Computed values

## Th2RuIr3Si4 (P-4m2)
r2SCAN meta-GGA results
Ir 5d electron count per atom (filled states): 8.0
occupied Ir 5d band centre relative to E<sub>F</sub>: -3.43 eV
Si 3p electron count per atom (filled states): 2.7
occupied Si 3p band centre relative to E<sub>F</sub>: -3.97 eV

## Mg<sub>2</sub>Ru<sub>5</sub>GaB<sub>2</sub> (Pmc2<sub>1</sub>, #26)
r2SCAN meta-GGA results
E<sub>f</sub>: -0.2 eV atom⁻¹

## CsK<sub>3</sub>Ag<sub>2</sub>As<sub>2</sub> (Pm, #6)
r2SCAN+rVV10 results
CBM effective mass: 0.36 m0

## Pb<sub>2</sub>MgCl<sub>6</sub> (P4<sub>2</sub>/mnm, #136)
r2SCAN+rVV10 results
m<sub>h</sub>* (ab plane): 3.2 m0
effective mass of holes in the c direction: 0.97 m0

## NpCu<sub>5</sub>Al<sub>7</sub> (Imm2, #44)
r2SCAN meta-GGA results
mean Bader basin volume V<sub>Bader</sub> of Np: 21.5 Å³
mean Bader basin volume V<sub>Bader</sub> of Cu: 16.8 Å³
mean Bader basin volume V<sub>Bader</sub> of Al: 12.2 Å³

## RbMgSbS<sub>3</sub> (P2<sub>1</sub>/m, #11)
r2SCAN+rVV10 shifted to the HSE06 gap results
589 nm refractive index for polarization 12° off the c-axis: 2.21
refractive index at 589 nm in a direction 24° from the a axis: 2.64
index of refraction for b-polarized light (589 nm): 2.78

## tinaksite (K<sub>2</sub>NaCa<sub>2</sub>TiSi<sub>7</sub>O<sub>19</sub>(OH))
r2SCAN shifted to the HSE06 gap results
zero-frequency electronic refractive index: 1.61
ε<sub>∞</sub>: 2.60
RI at 589 nm: 1.63
Δn(λ → ∞): 0.031
birefringence Δn at 589 nm: 0.034
Abbe number: 53

## K<sub>2</sub>Na<sub>2</sub>NpO<sub>4</sub> (C2/m, #12)
r2SCAN meta-GGA results
hole effective mass along [010]: 26 m0

## PdP<sub>2</sub>S<sub>6</sub> (C2, #5)
r2SCAN+rVV10 shifted to the HSE06 gap results
zero-frequency electronic refractive index: 3.36
ε<sub>∞</sub>: 11.3
RI at 589 nm: 3.59
Δn(λ → ∞): 0.641
birefringence Δn at 589 nm: 0.400
direct absorption edge (α = 1 μm⁻¹): 1.51 eV

## Ba<sub>2</sub>SrAu<sub>2</sub> (P4/mbm, #127)
r2SCAN meta-GGA results
real part ε<sub>1</sub> of the complex permittivity for 633 nm light: -8.7
dielectric loss factor ε″ at 633 nm wavelength: 9.6

## Ni<sub>6</sub>(P<sub>3</sub>O<sub>10</sub>)(P<sub>2</sub>O<sub>7</sub>)<sub>2</sub> (P2<sub>1</sub>/m, #11)
r2SCAN+U results
density of states at the Fermi energy: 0.27 per eV per atom

## AgWO4 (P2/c)
r2SCAN meta-GGA results
conduction-band density-of-states effective mass: 2.9 m0
conduction band effective density of states N<sub>c</sub> at 300 K: 1.2e+20 cm^-3
energy offset of the next same-spin conduction band: 0.00 eV
m<sub>h</sub>*: 2.2 m0
m*<sub>DOS</sub>,h: 5.8 m0
effective density of states at the valence band edge at 300 K: 3.5e+20 cm^-3